Task: estimate the DD-r2SCANH with spin-orbit coupling result for Sr2MgPoO6 (P21/c).
Answer: offset of the lowest direct gap above the band gap computed with DD-r²SCANH 0.05 eV

Q: What does DFT (r2SCAN) give for Ca2BN2F (R-3m)?
A: The crystal density is 2.56 g cm⁻³, the decomposition energy ΔE_d (compound minus competing phases) is 98 meV per atom and the cohesive energy is 5.47 eV/atom.
Experiment gives Ca2BN2F (orthorhombic, Pnma) a density of 2.745 g/cm³ (from X-ray cell).

Task: estimate the r2SCAN+U result for FeRhF6 (R-3).
Answer: calculated minimum vertical gap between the valence and conduction bands 1.63 eV

Q: What does r2SCAN+U give for RbCoF4 (P4/mbm)?
A: The crystal density is 4.06 g cm⁻³ and the decomposition energy ΔE_d (compound minus competing phases) is -33 meV per atom.

Q: What does r2SCAN+rVV10 give for Cu2Mn3Te4 (P-42m)?
A: The formation enthalpy is -0.32 eV/atom.

Task: estimate the DFT (r2SCAN) result for Ba2(BO3)(NO3) (Pmn21).
Answer: average volume per atom 15.6 Å³/atom

Q: What does r2SCAN+rVV10 give for lead(II) hydroxide (Pb(OH)2) (Pna21)?
A: The average volume per atom is 13.2 Å³/atom.

Task: estimate the DFT (r2SCAN) result for vanadium ferrite (Fe2VO4) (Imm2).
Answer: highest magnetic moment on any atom 3.61 μ_B and magnetization 0.32 T
In the lab, Fe2VO4 (spinel, Fd-3m) shows a saturation moment per atom of 0.103 μB.

Task: estimate the DFT (r2SCAN) result for Sc5Co2In4 (Pbam).
Answer: formation enthalpy -0.49 eV/atom

Task: estimate the r2SCAN+rVV10 result for K4BeAs2 (R-3m).
Answer: formation enthalpy -0.55 eV/atom

Task: estimate the DFT (r2SCAN) result for ScTaBe2B2 (P63/mmc).
Answer: net spin moment 0.00 μ_B/atom

Q: What does DFT (r2SCAN) give for Cs2ScRe(CN)6 (Fm-3m) (NM calculation)?
A: The crystal density is 3.48 g cm⁻³ and the cohesive energy is 5.99 eV/atom.

Task: estimate the hybrid DFT (HSE06) result for NbIBr3 (Immm).
Answer: calculated minimum vertical gap between the valence and conduction bands 1.80 eV

Task: estimate the DFT (r2SCAN) result for Re5Os2B4 (R-3m).
Answer: average volume per atom 11.6 Å³/atom

Task: estimate the a learned potential, which relaxed it where DFT didn't result for RbNaGe2Cl6 (R3).
Answer: equilibrium volume predicted by a machine-learned interatomic potential 29.77 Å³/atom, formation energy after relaxation with a machine-learned potential only -1.418 eV/atom and E_hull (ML potential only, no DFT relaxation) 52 meV per atom

Task: estimate the r2SCAN with spin-orbit coupling result for CdZnBe2Te4 (I-42m).
Answer: r2SCAN VBM valley splitting 0.000 meV